Relaxed structures from a DFT study of Co on Ga's site at the threading screw (c-type) dislocation in GaN (P63mc)

They can include metastable forms and reference structures, such as a clean host or a free molecule. Learned potentials proposed many of the starting structures, and made any amorphous part.

The defect in the dipole's cell (CoGa335N336, charge +1, net moment 1 μB), relaxed in r2SCAN:
672
Lattice="17.5781 -19.2567 2.5678 20.6375 19.2567 -2.5087 0 0 10.3674" pbc="T T T"
N 15.376 13.298 -1.375
N 16.965 10.534 -1.333
N 23.311 10.563 -1.309
N 24.891 13.331 -1.298
N 20.137 10.553 -1.243
N 18.539 13.315 -1.183
N 21.715 13.326 -1.162
N 23.284 16.096 -0.994
Ga 13.752 8.69 -0.91
Ga 26.521 8.732 -0.899
N 20.105 16.087 -0.945
Ga 15.346 11.446 -0.789
Ga 15.349 5.944 -0.657
Ga 24.929 5.985 -0.69
Ga 16.944 8.699 -0.68
Ga 23.331 8.728 -0.674
Ga 24.923 11.48 -0.739
Ga 20.137 8.716 -0.6
Ga 18.535 11.459 -0.615
Ga 21.729 11.471 -0.6
Ga 16.931 14.206 -0.56
Ga 18.547 5.96 -0.511
Ga 21.739 5.976 -0.518
Ga 20.123 14.214 -0.458
Ga 23.317 14.224 -0.513
Ga 23.343 3.239 -0.351
N 4.244 3.239 -0.253
Ga 16.962 3.209 -0.329
Ga 20.156 3.221 -0.281
Ga 18.51 16.957 -0.235
Ga 21.697 16.966 -0.226
Ga 12.202 0.46 0.017
Ga 15.395 0.465 -0.011
Ga 18.587 0.469 0.002
Ga 21.778 0.481 0.01
Ga 24.958 0.514 -0.018
N 32.798 3.213 -0.005
N 7.494 3.227 0.057
N 9.264 0.386 0.232
Ga 2.627 2.288 0.229
Ga 23.399 -2.266 0.396
Ga 5.825 2.285 0.35
Ga 34.448 2.263 0.382
N 28.268 -3.205 0.528
Ga 13.829 -2.282 0.477
N 9.053 5.946 0.504
N 31.226 5.968 0.459
N 29.575 3.222 0.62
Ga 26.597 -2.28 0.669
Ga 31.244 2.27 0.655
N 10.621 8.7 0.703
N 29.655 8.734 0.722
N 29.794 -5.966 0.833
Ga 24.984 -5.024 0.8
N 8.946 -3.143 0.769
N 10.741 3.21 0.806
Ga 32.868 5.026 0.839
N 7.427 -5.922 0.911
Ga 12.244 -5.02 0.901
Ga 10.634 -2.242 0.932
Ga 9.051 2.383 0.87
Ga 7.393 5.028 0.872
N 28.062 5.972 0.91
N 12.225 5.941 0.974
N 13.794 8.694 1.046
Ga 10.65 -7.766 1.131
Ga 26.566 -7.795 1.094
N 26.484 8.735 1.056
Ga 28.151 -5.034 1.222
N 31.38 -3.179 1.179
Ga 8.985 7.772 1.154
N 15.388 11.442 1.165
N 24.896 11.499 1.216
N 5.808 -3.161 1.309
N 26.491 3.187 1.318
Ga 29.708 5.038 1.295
N 15.377 5.918 1.299
N 24.906 5.958 1.265
N 16.966 8.687 1.274
N 23.314 8.723 1.28
N 18.55 11.466 1.339
Ga 9.061 -4.981 1.355
N 13.806 3.134 1.436
Ga 10.584 5.019 1.391
N 18.558 5.932 1.444
N 21.736 5.946 1.437
N 20.14 8.707 1.354
N 21.722 11.482 1.354
N 16.968 14.226 1.394
N 23.303 14.255 1.442
Ga 7.476 -7.766 1.488
Ga 29.74 -7.806 1.463
N 34.507 -3.169 1.532
Ga 12.165 7.78 1.542
Ga 28.114 7.812 1.53
N 20.131 14.239 1.496
Ga 29.732 -2.285 1.587
N 28.285 0.266 1.607
N 16.98 3.163 1.628
N 23.343 3.179 1.605
Ga 31.329 -5.053 1.711
N 7.16 -0.368 1.658
N 20.164 3.176 1.675
Ga 13.757 10.528 1.658
Ga 26.521 10.571 1.706
N 18.535 16.995 1.719
N 21.703 17.003 1.729
Ga 5.873 -5.028 1.777
N 4.157 -0.388 1.802
Ga 28.119 2.293 1.765
Ga 26.531 5.068 1.798
Ga 15.349 7.778 1.843
Ga 24.931 7.816 1.837
Ga 7.393 -2.251 1.883
N 1.011 -0.407 1.852
N 32.855 -0.385 1.874
N 36.049 -0.41 1.922
N 15.422 0.393 1.945
N 25.001 0.405 1.943
Ga 13.755 5.023 1.868
Ga 16.95 10.524 1.898
Ga 23.332 10.563 1.92
Ga 15.367 13.252 1.858
Ga 24.925 13.322 1.93
N 29.533 -0.33 1.955
N 12.255 0.288 1.972
N 18.602 0.416 1.958
N 21.794 0.422 1.968
Ga 18.547 7.789 1.996
Ga 21.74 7.805 1.995
Ga 20.139 10.547 1.987
Ga 18.539 13.287 2.047
Ga 12.233 2.217 2.051
Ga 16.954 5.039 2.096
Ga 23.342 5.061 2.073
Ga 21.73 13.304 2.067
N 18.601 -16.025 2.248
Ga 4.244 -2.278 2.183
Ga 32.898 -2.304 2.177
N 2.613 2.352 2.185
Ga 20.15 5.05 2.158
Ga 23.316 16.06 2.233
N 15.384 -16.032 2.301
N 17.023 -2.337 2.276
N 20.217 -2.326 2.263
Ga 8.804 0.342 2.307
Ga 15.386 2.286 2.314
Ga 24.943 2.315 2.268
N 34.432 2.339 2.341
N 5.802 2.381 2.3
Ga 20.121 16.043 2.283
N 13.84 -2.361 2.429
N 23.423 -2.324 2.354
Ga 18.57 2.298 2.394
Ga 21.757 2.308 2.391
N 16.996 -13.291 2.497
N 20.209 -13.286 2.508
N 18.618 -5.071 2.484
N 21.817 -5.063 2.539
N 13.785 -13.292 2.645
N 18.607 -10.549 2.603
N 17.012 -7.813 2.626
N 20.215 -7.807 2.617
N 15.421 -5.08 2.58
N 26.651 -2.361 2.632
Ga 2.595 0.463 2.586
Ga 5.713 0.474 2.58
N 31.222 2.405 2.634
N 23.424 -13.292 2.691
N 15.401 -10.553 2.677
N 21.815 -10.548 2.685
Ga 13.85 -0.46 2.749
Ga 17.013 -0.454 2.697
Ga 20.192 -0.446 2.701
Ga 23.376 -0.435 2.734
Ga 34.474 0.441 2.69
Ga 31.366 0.53 2.694
Ga 37.647 0.453 2.665
Ga 17.008 -16.974 2.799
N 13.812 -7.815 2.788
N 23.415 -7.803 2.762
N 25.012 -5.056 2.755
Ga 26.535 -0.463 2.779
N 8.964 2.27 2.826
N 7.422 5.059 2.826
N 32.842 5.074 2.794
N 25.017 -10.554 2.921
N 12.198 -10.536 2.899
N 12.232 -5.09 2.853
N 10.679 -2.421 2.892
N 26.603 -7.803 3.05
Ga 18.619 -3.202 2.977
Ga 21.803 -3.192 3.02
Ga 4.2 3.212 2.973
Ga 15.414 -14.227 3.119
Ga 18.604 -14.222 3.056
Ga 21.791 -14.222 3.145
N 10.608 -7.769 3.089
Ga 15.446 -3.21 3.063
Ga 10.718 -0.534 3.102
N 9.032 7.765 3.112
Ga 17.014 -11.471 3.232
Ga 20.2 -11.467 3.238
Ga 17.028 -5.961 3.201
Ga 20.209 -5.953 3.184
N 28.201 -5.068 3.18
Ga 24.992 -3.183 3.212
Ga 32.872 3.2 3.216
Ga 15.43 -8.719 3.336
Ga 18.613 -8.713 3.254
Ga 21.796 -8.711 3.325
Ga 23.388 -5.949 3.321
N 9.008 -4.989 3.316
Ga 7.377 3.177 3.269
N 29.632 5.028 3.254
Ga 13.826 -11.467 3.378
Ga 23.383 -11.472 3.404
N 7.431 -7.751 3.445
N 29.786 -7.804 3.419
Ga 13.853 -5.972 3.377
Ga 12.303 -3.239 3.358
N 10.629 4.97 3.353
Ga 24.973 -8.719 3.546
N 29.918 -2.491 3.519
N 12.205 7.751 3.5
N 28.068 7.796 3.487
Ga 12.238 -8.701 3.561
Ga 26.553 -5.963 3.628
N 13.788 10.53 3.614
Ga 10.649 -11.46 3.668
Ga 10.654 -5.93 3.718
N 31.409 -5.086 3.662
N 5.84 -4.978 3.736
N 27.969 2.211 3.721
Ga 8.98 5.921 3.728
Ga 31.288 5.948 3.686
N 26.486 10.567 3.662
Ga 28.181 -3.249 3.759
N 7.425 -2.17 3.841
Ga 29.633 3.201 3.838
N 13.8 4.985 3.826
N 26.47 5.034 3.753
N 15.378 7.764 3.798
N 24.898 7.801 3.791
N 15.365 13.31 3.812
Ga 9.062 -8.689 3.89
Ga 28.149 -8.723 3.882
N 18.554 7.781 3.95
N 21.726 7.795 3.949
Ga 10.572 8.693 3.93
Ga 29.701 8.725 3.95
N 16.961 10.539 3.852
N 20.135 10.555 3.941
N 23.31 10.564 3.875
N 24.89 13.332 3.886
Ga 9.078 -3.162 3.973
N 12.245 2.176 3.996
Ga 10.567 3.135 3.999
N 23.311 5.037 4.027
N 18.535 13.318 4.002
N 21.714 13.327 4.022
Ga 29.748 -5.982 4.059
Ga 7.476 -5.926 4.138
N 32.968 -2.274 4.127
N 4.248 -2.231 4.139
N 16.972 5.011 4.05
N 20.145 5.027 4.111
Ga 28.109 5.977 4.141
Ga 29.742 -0.723 4.161
N 24.88 2.275 4.219
Ga 12.156 5.927 4.201
N 20.102 16.088 4.24
N 23.283 16.096 4.19
N 15.389 2.246 4.269
N 18.567 2.264 4.348
N 21.736 2.274 4.344
Ga 13.75 8.694 4.273
Ga 26.521 8.733 4.285
Ga 31.381 -3.314 4.442
Ga 15.341 11.454 4.395
Ga 24.923 11.48 4.445
Ga 5.892 -3.173 4.534
N 2.636 0.502 4.539
N 5.844 0.535 4.513
Ga 26.515 3.244 4.529
Ga 15.347 5.947 4.526
Ga 24.925 5.987 4.494
Ga 16.941 8.703 4.503
Ga 23.33 8.729 4.51
N 31.293 0.392 4.65
N 34.479 0.479 4.645
N 37.66 0.491 4.62
Ga 20.135 8.719 4.584
Ga 18.532 11.462 4.57
Ga 21.728 11.472 4.585
Ga 16.926 14.211 4.625
N 13.782 -0.508 4.705
N 16.986 -0.49 4.652
N 20.17 -0.482 4.656
N 23.327 -0.476 4.688
N 26.401 -0.477 4.722
Ga 13.747 3.197 4.659
Ga 18.544 5.963 4.673
Ga 21.735 5.979 4.666
Ga 20.121 14.215 4.727
Ga 23.316 14.224 4.671
N 16.997 -16.917 4.756
Ga 34.518 -3.233 4.759
Ga 23.33 3.246 4.83
N 18.606 -3.226 4.933
Ga 7.505 -0.402 4.897
Ga 28.01 0.511 4.886
N 4.245 3.24 4.931
Ga 16.958 3.211 4.855
Ga 20.148 3.225 4.903
N 18.6 -14.175 5.01
N 15.398 -3.231 5.019
N 21.811 -3.222 4.976
Ga 4.253 -0.448 5.035
Ga 18.506 16.959 4.95
Ga 21.696 16.967 4.958
N 15.399 -14.182 5.074
N 21.799 -14.167 5.099
N 20.217 -5.963 5.138
Ga 1.05 -0.46 5.08
Ga 32.891 -0.511 5.093
N 10.466 -0.405 5.084
N 17.004 -11.443 5.186
N 20.208 -11.438 5.191
N 18.611 -8.703 5.208
N 17.009 -5.966 5.155
N 25.019 -3.216 5.17
Ga 36.078 -0.475 5.151
Ga 12.2 0.46 5.201
Ga 15.389 0.466 5.173
Ga 18.574 0.47 5.187
Ga 21.743 0.485 5.199
Ga 24.881 0.523 5.186
N 7.495 3.228 5.241
N 32.806 3.21 5.176
N 13.801 -11.444 5.333
N 15.405 -8.705 5.29
N 21.817 -8.704 5.28
N 13.797 -5.962 5.334
N 23.423 -5.963 5.277
N 12.169 -3.204 5.322
N 23.411 -11.45 5.358
N 9.264 0.386 5.416
Ga 2.63 2.288 5.412
Ga 15.412 -16.059 5.527
Ga 18.598 -16.05 5.475
N 12.198 -8.7 5.517
N 25.017 -8.718 5.503
Ga 17.01 -2.284 5.505
Ga 20.197 -2.278 5.491
Ga 5.826 2.286 5.534
N 10.605 -11.463 5.625
N 26.618 -5.957 5.586
Ga 23.379 -2.263 5.577
Ga 34.457 2.261 5.564
N 31.228 5.965 5.643
Ga 17.01 -13.302 5.726
Ga 20.193 -13.296 5.737
N 10.59 -5.932 5.678
Ga 18.612 -5.035 5.714
N 28.235 -3.159 5.717
Ga 13.827 -2.283 5.661
N 9.053 5.948 5.688
Ga 18.607 -10.545 5.833
N 9.018 -8.697 5.847
N 28.197 -8.729 5.839
Ga 20.205 -7.789 5.847
Ga 15.427 -5.037 5.81
Ga 21.798 -5.03 5.769
Ga 26.545 -2.232 5.835
Ga 31.255 2.26 5.825
N 29.574 3.206 5.789
Ga 13.83 -13.3 5.871
Ga 23.376 -13.304 5.917
Ga 15.423 -10.546 5.907
Ga 21.793 -10.545 5.914
Ga 17.019 -7.791 5.857
N 10.621 8.704 5.886
N 29.656 8.733 5.906
Ga 13.833 -7.789 6.018
Ga 23.39 -7.789 5.991
N 29.783 -5.952 6.015
Ga 24.976 -5.022 5.985
N 8.946 -3.143 5.953
N 10.741 3.211 5.99
Ga 32.871 5.024 6.022
Ga 24.978 -10.558 6.149
Ga 12.237 -10.542 6.126
N 7.427 -5.922 6.095
Ga 12.243 -5.02 6.085
Ga 10.633 -2.242 6.116
Ga 9.052 2.383 6.054
Ga 7.394 5.029 6.056
N 28.067 5.968 6.095
N 12.224 5.943 6.157
N 13.793 8.698 6.229
N 26.486 8.734 6.24
Ga 10.649 -7.766 6.315
Ga 26.565 -7.79 6.277
Ga 8.986 7.774 6.338
N 15.382 11.454 6.349
Ga 28.143 -5.007 6.396
N 31.337 -3.146 6.385
N 24.907 5.957 6.449
N 24.896 11.499 6.4
Ga 9.061 -4.981 6.539
N 5.808 -3.161 6.493
N 26.504 3.178 6.491
Ga 29.712 5.028 6.471
N 15.376 5.92 6.483
N 16.963 8.692 6.458
N 20.139 8.709 6.538
N 23.314 8.723 6.464
N 18.547 11.47 6.523
N 21.721 11.483 6.538
Ga 29.736 -7.796 6.645
N 13.806 3.135 6.62
Ga 10.584 5.02 6.575
N 18.557 5.934 6.628
N 21.735 5.948 6.621
N 16.961 14.236 6.578
N 23.301 14.255 6.626
Ga 7.475 -7.766 6.672
N 34.498 -3.164 6.717
Ga 12.165 7.782 6.725
Ga 28.115 7.81 6.714
N 20.127 14.241 6.68
Ga 29.699 -2.192 6.789
N 7.16 -0.369 6.842
N 16.98 3.164 6.812
N 23.344 3.183 6.788
Ga 13.755 10.533 6.842
Ga 31.312 -5.036 6.894
N 28.22 0.394 6.861
N 20.164 3.178 6.859
Ga 26.521 10.571 6.889
N 18.526 16.998 6.904
N 21.699 17.004 6.913
Ga 5.872 -5.028 6.961
N 1.011 -0.407 7.036
N 4.157 -0.389 6.986
Ga 28.142 2.328 6.992
Ga 26.533 5.062 6.974
Ga 15.349 7.78 7.026
Ga 24.931 7.815 7.02
Ga 15.355 13.267 7.039
Ga 7.393 -2.251 7.066
N 32.853 -0.37 7.065
N 36.049 -0.409 7.11
N 15.421 0.393 7.129
N 18.601 0.417 7.144
Ga 13.755 5.024 7.052
Ga 16.946 10.531 7.081
Ga 23.331 10.563 7.104
Ga 24.924 13.322 7.114
N 12.255 0.289 7.156
N 21.792 0.424 7.157
N 25.001 0.418 7.155
Ga 12.234 2.217 7.235
Ga 18.545 7.792 7.18
Ga 21.739 7.807 7.179
Ga 20.137 10.549 7.171
Ga 18.534 13.292 7.23
N 29.47 -0.256 7.289
Ga 16.954 5.04 7.28
Ga 20.149 5.051 7.342
Ga 23.342 5.063 7.258
Ga 21.727 13.306 7.251
N 18.604 -16.023 7.431
Ga 4.243 -2.278 7.367
N 20.215 -2.325 7.447
Ga 32.888 -2.29 7.358
N 2.614 2.352 7.369
Ga 23.314 16.061 7.417
N 15.39 -16.031 7.484
N 17.022 -2.337 7.46
N 23.416 -2.318 7.535
Ga 8.804 0.342 7.49
Ga 15.386 2.286 7.498
Ga 24.949 2.324 7.453
N 34.439 2.342 7.524
N 5.802 2.38 7.484
Ga 20.115 16.046 7.467
N 13.84 -2.361 7.613
Ga 18.571 2.299 7.578
Ga 21.76 2.31 7.575
N 16.998 -13.29 7.681
N 20.21 -13.285 7.692
N 18.617 -5.07 7.668
N 21.817 -5.06 7.724
N 13.787 -13.292 7.828
N 18.608 -10.549 7.787
N 17.012 -7.813 7.81
N 20.215 -7.806 7.801
N 15.421 -5.08 7.763
N 26.638 -2.29 7.82
Ga 2.594 0.462 7.77
Ga 5.713 0.474 7.764
N 31.236 2.419 7.809
N 23.425 -13.29 7.875
N 15.402 -10.553 7.861
N 21.816 -10.545 7.869
N 23.417 -7.797 7.946
N 25.015 -5.038 7.941
Ga 13.85 -0.46 7.933
Ga 17.013 -0.453 7.881
Ga 20.194 -0.445 7.886
Ga 23.388 -0.429 7.915
Ga 26.637 -0.367 7.934
Ga 34.47 0.445 7.877
Ga 31.348 0.544 7.877
Ga 37.646 0.454 7.85
Ga 17.012 -16.974 7.982
N 13.812 -7.815 7.971
N 12.232 -5.09 8.037
N 8.965 2.269 8.01
N 7.422 5.059 8.01
N 32.847 5.079 7.978
N 25.018 -10.551 8.105
N 12.198 -10.537 8.083
N 10.679 -2.421 8.076
Ga 18.606 -14.221 8.24
N 26.603 -7.796 8.233
Ga 15.446 -3.21 8.247
Ga 18.619 -3.201 8.161
Ga 21.804 -3.189 8.203
Ga 4.2 3.212 8.157
Ga 15.416 -14.227 8.302
Ga 21.792 -14.221 8.329
N 10.608 -7.769 8.273
Ga 10.718 -0.535 8.286
N 9.032 7.764 8.296
Ga 17.015 -11.471 8.415
Ga 20.201 -11.466 8.422
Ga 18.614 -8.713 8.438
Ga 17.028 -5.961 8.384
Ga 20.21 -5.952 8.367
N 28.198 -5.05 8.354
Ga 24.999 -3.156 8.387
Ga 32.881 3.205 8.399
N 29.638 5.031 8.433
Ga 15.43 -8.719 8.519
Ga 21.798 -8.708 8.509
Ga 23.392 -5.941 8.503
N 9.008 -4.989 8.499
Ga 12.303 -3.239 8.542
Ga 7.377 3.177 8.453
N 10.629 4.969 8.537
Ga 13.827 -11.468 8.562
Ga 23.384 -11.47 8.588
N 7.431 -7.752 8.629
N 29.783 -7.794 8.602
Ga 13.853 -5.972 8.561
Ga 12.238 -8.701 8.744
Ga 24.974 -8.715 8.73
N 12.206 7.749 8.684
N 28.069 7.797 8.67
Ga 26.554 -5.955 8.808
N 31.392 -5.056 8.843
N 29.869 -2.387 8.764
N 13.792 10.523 8.797
N 26.486 10.566 8.845
Ga 10.65 -11.462 8.851
Ga 10.654 -5.93 8.902
N 5.84 -4.978 8.919
Ga 28.164 -3.235 8.93
N 27.997 2.223 8.945
N 26.473 5.032 8.931
Ga 8.98 5.92 8.911
Ga 31.291 5.952 8.868
N 7.424 -2.171 9.025
Ga 29.655 3.212 9.03
N 13.801 4.983 9.01
N 15.38 7.761 8.982
N 24.899 7.799 8.975
Ga 9.062 -8.69 9.074
Ga 28.149 -8.719 9.065
N 18.556 7.778 9.133
N 21.728 7.792 9.132
Ga 10.573 8.69 9.114
Ga 29.702 8.726 9.133
Ga 29.742 -5.972 9.243
Ga 9.077 -3.163 9.157
N 12.247 2.176 9.18
Ga 10.568 3.134 9.183
N 16.974 5.009 9.234
N 23.316 5.032 9.211
Ga 7.475 -5.926 9.321
N 32.954 -2.253 9.305
N 4.246 -2.231 9.323
Ga 29.609 -0.583 9.333
N 20.149 5.023 9.295
Ga 28.11 5.977 9.322
N 24.903 2.274 9.407
Ga 12.157 5.925 9.384
N 15.392 2.245 9.452
N 18.573 2.263 9.532
N 21.749 2.271 9.529
Ga 31.357 -3.278 9.613
Ga 5.891 -3.173 9.718
N 2.631 0.501 9.723
N 5.842 0.534 9.697
Ga 26.532 3.25 9.725
N 16.994 -0.489 9.836
N 20.193 -0.48 9.841
N 34.441 0.481 9.831
N 37.647 0.49 9.805
Ga 13.749 3.196 9.842
N 16.999 -16.917 9.939
Ga 34.504 -3.222 9.942
N 13.785 -0.508 9.889
N 23.388 -0.477 9.871
N 26.595 -0.469 9.944
N 31.205 0.424 9.851
N 18.613 -3.224 10.117
Ga 7.504 -0.402 10.081
N 18.601 -14.175 10.194
N 15.401 -3.23 10.203
N 21.825 -3.217 10.161
Ga 4.25 -0.448 10.219
Co 27.938 0.698 10.205
N 15.401 -14.181 10.258
N 21.8 -14.167 10.282
N 17.011 -5.965 10.339
N 20.22 -5.961 10.322
Ga 1.042 -0.459 10.264
Ga 32.835 -0.501 10.276
Ga 36.057 -0.471 10.332
N 10.466 -0.405 10.267
N 17.005 -11.442 10.369
N 20.209 -11.437 10.375
N 18.613 -8.702 10.391
N 25.045 -3.207 10.352
N 13.803 -11.441 10.517
N 23.411 -11.45 10.542
N 15.406 -8.703 10.473
N 21.819 -8.703 10.463
N 13.799 -5.961 10.517
N 23.429 -5.96 10.46
N 12.17 -3.203 10.506
Ga 15.416 -16.058 10.711
Ga 18.599 -16.05 10.659
N 12.199 -8.699 10.701
N 25.018 -8.72 10.686
Ga 17.015 -2.283 10.689
Ga 20.206 -2.278 10.675
N 10.607 -11.46 10.808
N 26.624 -5.963 10.768
Ga 17.011 -13.301 10.91
Ga 20.193 -13.296 10.92
N 10.591 -5.931 10.861
Ga 18.615 -5.034 10.898
Ga 18.608 -10.544 11.017
N 9.019 -8.696 11.03
N 28.199 -8.732 11.022
Ga 17.02 -7.79 11.04
Ga 20.206 -7.787 11.031
Ga 15.429 -5.036 10.994
Ga 21.802 -5.029 10.952
Ga 13.833 -13.297 11.055
Ga 23.377 -13.305 11.101
Ga 15.424 -10.544 11.09
Ga 21.794 -10.544 11.097
Ga 13.833 -7.788 11.202
Ga 23.391 -7.789 11.174
Ga 24.978 -10.56 11.332
Ga 12.239 -10.54 11.31
